Calculated properties

Within HSE, ZrAlB4 in Pmma (2 + 2 superlattice) is found to have a volume of 9 Å³/atom.
Within PET-MAD-S 1.6 (machine-learned potential), Y2AlN3 in P-3m1 is found to have a bulk modulus of 177 GPa.
ZnCd4SSe4 in Imm2 (shear strain of +4.5% between the [100] and [010] directions) was studied in HSE (remark: without LO-TO splitting), where its top optical phonon equals 271 cm-1.
iridium monoboride in Cmcm was studied in HSE, where its density of states within about 0.2 eV of the Fermi level equals 0.133 states/eV per atom.